Q: What does DFT (PBEsol) give for CaScPt2Al (I-4m2) (remark: without LO-TO splitting)?
A: The highest phonon wavenumber at q = 0 (without LO–TO splitting) is 326 cm⁻¹.

Task: estimate the DFT (PBEsol) result for Al5InAs6 (P-31m) (-3% uniaxial strain along [1-100]) (remark: without LO-TO splitting).
Answer: highest phonon wavenumber at q = 0 (without LO–TO splitting) 313 cm⁻¹

Q: What does GFN1-xTB (tight binding) give for SiSn₉ (R3m, #160) (remark: without LO-TO splitting)?
A: The highest phonon wavenumber at q = 0 (without LO–TO splitting) is 326 cm⁻¹.

Q: What does DFT (r2SCAN) give for Ba₂Bi₂O₂Te₃ (C2/m, #12) (at the lattice parameters of Ba₂Bi₂O₂Se₃) (remark: without LO-TO splitting)?
A: The highest phonon wavenumber at q = 0 (without LO–TO splitting) is 511 cm⁻¹.

Task: estimate the PBEsol+SOC result for As₂HgNa₂Rb₂ (R-3m, #166) (at the lattice parameters of K₂Na₂HgAs₂) (remark: without LO-TO splitting).
Answer: highest phonon wavenumber at q = 0 (without LO–TO splitting) 259 cm⁻¹

Q: What does r2SCAN+rVV10 give for CaMgK2I6 (Pm) (remark: without LO-TO splitting)?
A: The highest phonon wavenumber at q = 0 (without LO–TO splitting) is 228 cm⁻¹.

Task: estimate the DFT (PBEsol) result for Mg₂S₃SeZn₂ (P3m1, #156) (ε_[11-20] = +1%, uniaxial) (remark: without LO-TO splitting).
Answer: highest phonon wavenumber at q = 0 (without LO–TO splitting) 380 cm⁻¹

Task: estimate the hybrid DFT (HSE06) result for Bi2O2S (Pnnm) (+1% uniaxial strain along [001]) (remark: without LO-TO splitting).
Answer: highest phonon wavenumber at q = 0 (without LO–TO splitting) 562 cm⁻¹